{"formula": "amorphous Sr0.4Ta0.38Hf0.22Ox", "xc": "r2SCAN with HSE06's shift", "remark": "a learned potential made the glass", "calculated Tauc bandgap Eg [eV]": 5.29, "RI at 633 nm": 1.923}
{"formula": "amorphous HfSiOx (Hf:Si = 91:9)", "xc": "r2SCAN with HSE06's shift", "remark": "a learned potential made the glass", "calculated Tauc bandgap Eg [eV]": 5.61, "RI at 633 nm": 2.037}
{"formula": "amorphous hafnium aluminum zirconium lanthanum oxynitride (Hf0.42Al0.29Zr0.2La0.09O1.479N0.221)", "xc": "r2SCAN with HSE06's shift", "remark": "a learned potential made the glass", "calculated Tauc bandgap Eg [eV]": 4.32, "RI at 633 nm": 2.076}
{"formula": "amorphous Si0.51B0.34Ge0.15Ox", "xc": "r2SCAN with HSE06's shift", "remark": "a learned potential made the glass", "calculated Tauc bandgap Eg [eV]": 6.79, "RI at 633 nm": 1.474}
{"formula": "amorphous Se0.59Ge0.41", "xc": "r2SCAN with HSE06's shift", "remark": "a learned potential made the glass; this method failed a lab check: Tauc gap, between like materials", "calculated Tauc bandgap Eg [eV]": 1.26}
{"formula": "amorphous Hf77Al23 oxynitride with 18% N", "xc": "r2SCAN with HSE06's shift", "remark": "a learned potential made the glass", "calculated Tauc bandgap Eg [eV]": 4.16, "RI at 633 nm": 2.150}
{"formula": "amorphous B0.58Si0.24Y0.18Ox", "xc": "r2SCAN with HSE06's shift", "remark": "a learned potential made the glass", "calculated Tauc bandgap Eg [eV]": 6.94, "RI at 633 nm": 1.616}
{"formula": "amorphous Bi0.61Al0.32Ge0.07Ox", "xc": "r2SCAN with HSE06's shift", "remark": "a learned potential made the glass", "calculated Tauc bandgap Eg [eV]": 3.48, "RI at 633 nm": 2.157}
{"formula": "amorphous zirconium hafnium oxynitride (Zr0.86Hf0.14O1.405N0.396)", "xc": "r2SCAN with HSE06's shift", "remark": "a learned potential made the glass", "calculated Tauc bandgap Eg [eV]": 3.48, "RI at 633 nm": 2.429}
{"formula": "amorphous Ge34Te49Se17", "xc": "r2SCAN with HSE06's shift", "remark": "a learned potential made the glass; this method failed a lab check: Tauc gap, between like materials", "calculated Tauc bandgap Eg [eV]": 0.660}
{"formula": "amorphous Te0.53Ge0.27As0.2", "xc": "r2SCAN with HSE06's shift", "remark": "a learned potential made the glass; this method failed a lab check: Tauc gap, between like materials", "calculated Tauc bandgap Eg [eV]": 0.523}
{"formula": "amorphous Se0.51As0.27Ge0.22", "xc": "r2SCAN with HSE06's shift", "remark": "a learned potential made the glass; this method failed a lab check: Tauc gap, between like materials", "calculated Tauc bandgap Eg [eV]": 1.46}
{"formula": "amorphous Si60Al40 oxynitride with 60% N", "xc": "r2SCAN with HSE06's shift", "remark": "a learned potential made the glass", "calculated Tauc bandgap Eg [eV]": 4.99, "RI at 633 nm": 1.875}
{"formula": "amorphous Se0.55Si0.45", "xc": "r2SCAN with HSE06's shift", "remark": "a learned potential made the glass; this method failed a lab check: Tauc gap, between like materials", "calculated Tauc bandgap Eg [eV]": 2.23}
{"formula": "amorphous Hf0.67Si0.25Sr0.08Ox", "xc": "r2SCAN with HSE06's shift", "remark": "a learned potential made the glass", "calculated Tauc bandgap Eg [eV]": 5.74, "RI at 633 nm": 1.926}
{"formula": "amorphous Hf0.92Nb0.08Ox", "xc": "r2SCAN with HSE06's shift", "remark": "a learned potential made the glass", "calculated Tauc bandgap Eg [eV]": 4.72, "RI at 633 nm": 2.113}
{"formula": "amorphous Si0.95B0.05Ox", "xc": "r2SCAN with HSE06's shift", "remark": "a learned potential made the glass", "calculated Tauc bandgap Eg [eV]": 8.22, "RI at 633 nm": 1.462}
{"formula": "amorphous Si0.8Ca0.13B0.07Ox", "xc": "r2SCAN with HSE06's shift", "remark": "a learned potential made the glass", "calculated Tauc bandgap Eg [eV]": 6.97, "RI at 633 nm": 1.500}
{"formula": "amorphous Si0.5Y0.4Li0.1Ox", "xc": "r2SCAN with HSE06's shift", "remark": "a learned potential made the glass", "calculated Tauc bandgap Eg [eV]": 6.37, "RI at 633 nm": 1.705}
{"formula": "amorphous Zr0.53Mg0.47Ox", "xc": "r2SCAN with HSE06's shift", "remark": "a learned potential made the glass", "calculated Tauc bandgap Eg [eV]": 5.40, "RI at 633 nm": 2.000}
{"formula": "amorphous Hf45Y30Al25 oxide", "xc": "r2SCAN with HSE06's shift", "remark": "a learned potential made the glass", "calculated Tauc bandgap Eg [eV]": 5.57, "RI at 633 nm": 1.983}
{"formula": "amorphous Se0.81Sb0.1Ge0.09", "xc": "r2SCAN with HSE06's shift", "remark": "a learned potential made the glass; this method failed a lab check: Tauc gap, between like materials", "calculated Tauc bandgap Eg [eV]": 1.48}
{"formula": "amorphous Al50Si30Zr20 oxide", "xc": "r2SCAN with HSE06's shift", "remark": "a learned potential made the glass", "calculated Tauc bandgap Eg [eV]": 5.69, "RI at 633 nm": 1.729}
{"formula": "amorphous Se0.68Ge0.16As0.09Si0.07", "xc": "r2SCAN with HSE06's shift", "remark": "a learned potential made the glass; this method failed a lab check: Tauc gap, between like materials", "calculated Tauc bandgap Eg [eV]": 1.85}
{"formula": "amorphous tin indium oxide (Sn0.76In0.24O1.88)", "xc": "r2SCAN with HSE06's shift", "remark": "a learned potential made the glass", "calculated Tauc bandgap Eg [eV]": 2.07, "RI at 633 nm": 2.131}
{"formula": "amorphous Si63Y25Al12 oxynitride with 23% N", "xc": "r2SCAN with HSE06's shift", "remark": "a learned potential made the glass", "calculated Tauc bandgap Eg [eV]": 5.38, "RI at 633 nm": 1.783}
{"formula": "amorphous Se0.48Ge0.29Te0.23", "xc": "r2SCAN with HSE06's shift", "remark": "a learned potential made the glass; this method failed a lab check: Tauc gap, between like materials", "calculated Tauc bandgap Eg [eV]": 1.14}
{"formula": "amorphous Ta0.78Ga0.13La0.09Ox", "xc": "r2SCAN with HSE06's shift", "remark": "a learned potential made the glass", "calculated Tauc bandgap Eg [eV]": 4.81, "RI at 633 nm": 2.065}
{"formula": "amorphous Hf55Al36Ti9 oxide", "xc": "r2SCAN with HSE06's shift", "remark": "a learned potential made the glass", "calculated Tauc bandgap Eg [eV]": 4.72, "RI at 633 nm": 1.987}
{"formula": "amorphous Si55Al45 oxide", "xc": "r2SCAN with HSE06's shift", "remark": "a learned potential made the glass", "calculated Tauc bandgap Eg [eV]": 6.38, "RI at 633 nm": 1.546}
{"formula": "amorphous Sb0.4Se0.35Te0.25", "xc": "r2SCAN with HSE06's shift", "remark": "a learned potential made the glass; this method failed a lab check: Tauc gap, between like materials", "calculated Tauc bandgap Eg [eV]": 0.924}
{"formula": "amorphous Ti51Ba49 oxide", "xc": "r2SCAN with HSE06's shift", "remark": "a learned potential made the glass", "calculated Tauc bandgap Eg [eV]": 4.74, "RI at 633 nm": 1.972}